Calculated properties

## K4SnS4 (P-43m), (001) biaxial strain, ε = +0.75%
PBEsol+D3(BJ) results
energy relative to the unstrained cell: 0.343 meV/atom
mean in-plane stress, positive in tension: 0.375 GPa

## SiGe (Cm), +2.4% uniaxial strain along [010], other dimensions held
Tersoff (force field) results
energy relative to the unstrained cell: 6.358 meV/atom
uniaxial stress, positive in tension: 3.925 GPa

## ordered Zr1.5Ti1.5Hg (R32), biaxially strained by +2% in the (10-10) plane, cell otherwise fixed
PET-OMat-S (machine-learned potential) results
energy relative to the unstrained cell: 11.89 meV/atom
mean in-plane stress, positive in tension: 4.555 GPa

## ordered PtSn0.5Si0.5 (Pmn21), biaxially strained by +2% in the (001) plane, cell otherwise fixed
DFT (PBEsol) results
remark: doubtful
energy relative to the unstrained cell: 14.49 meV/atom

## BST 50/50 (P4mm), (001) biaxial strain, ε = -1.5%
rigid-ion Morse (force field) results
remark: doubtful
energy relative to the unstrained cell: 4.169 meV/atom
mean in-plane stress, positive in tension: -3.705 GPa

## C54 titanium disilicide, (010) biaxial strain, ε = -3%
SevenNet-l3i5 (machine-learned potential) results
energy relative to the unstrained cell: 31.46 meV/atom
mean in-plane stress, positive in tension: -12.63 GPa

## rhombohedral ScCuO2, under uniaxial strain of +2.4% in the [0001] direction, other dimensions fixed
DFT (PBEsol) results
energy relative to the unstrained cell: 8.173 meV/atom
uniaxial stress, positive in tension: 8.872 GPa

## BaPd2PSb (P4mm), +2% biaxial strain in the (001) plane, other dimensions held
MACE-MPA-0 (machine-learned potential) results
energy relative to the unstrained cell: 7.208 meV/atom
mean in-plane stress, positive in tension: 2.320 GPa